crystal; space group; case; method; remark; result
monoclinic zirconium oxide; P21/c; W interstitial (W(i)); DD-RSH-CAM; "a lower state may be missing; spin-orbit coupling matters here, and is left out; less sure for a partly filled d or f shell; this method missed its lab check"; "(+1/0) CTL above the VBM 5.02 eV; (+1/0) CTL below the CBM 1.27 eV"
tetragonal lead titanium oxide; -; Cu-for-Pb substitution (CuPb); G0W0@r²SCAN + r²SCAN relaxation energies; "less sure for a partly filled d or f shell; the host's gap is unsure; not converged with the cell's size; not checked against measurements"; "(+1/0) CTL above the VBM 0.74 eV; (0/-1) CTL above the VBM 2.71 eV"
tetragonal hafnium orthosilicate (HfSiO4); I41/amd; In-for-Si substitution (InSi); r²SCAN with HSE06 band edges; "the host's gap may be too narrow; the carriers probably lie mostly on the host's atoms; this method missed its lab check"; "(-1/-3) CTL above the VBM 5.97 eV; (-1/-3) CTL below the CBM 1.28 eV"
an extra Y atom in hydrogenated amorphous silicon carbonitride (SiCN:H) with 39% H; -; mean over cells' lowest sites; HSE06 on r²SCAN geometries; "not checked against measurements; the glass is a bond-switching model"; "(+3/+1) CTL above the VBM 0.76 eV; (+1/0) CTL above the VBM 3.47 eV"
an extra Cu atom in amorphous Ge2As3Se5; -; mean over cells' lowest sites; DD-PBE0 on r²SCAN geometries; "not checked against measurements; a learned potential made the glass; the guest binds to a flaw of the glass in some cells; charge or spin leaves the guest in some cells; inside a band"; (+2/+1) CTL above the VBM -0.04 eV
Se-substitutional In in freestanding ML InSe; -; -; r²SCAN+rVV10+SOC; such values missed their lab check; "(0/-1) CTL above the VBM 1.63 eV; (0/-1) CTL below the CBM 0.42 eV; absolute (0/-1) transition level (vacuum level = 0) -4.61 eV"
InGaZnO4; P2/m; vanadium (V, which isn't a vacancy) on Ga's site, with its cations ordered, net spin 1 μB at charge +1 and 2 μB at charge 0; r2SCAN meta-GGA; "one charge would lose its carrier to a band; this method missed its lab check"; "(+1/0) CTL above the VBM 1.92 eV; (+1/0) CTL below the CBM -0.13 eV"
aluminium nitride (AlN); -; S-for-N substitution (SN), in its lowest form at each charge; r2SCAN meta-GGA; not checked against measurements; "(+1/0) CTL above the VBM 4.63 eV; pressure coefficient of ε(+1/0) − E_V 14 meV/GPa; pressure derivative of the (+1/0) level depth below the conduction-band minimum 28 meV/GPa"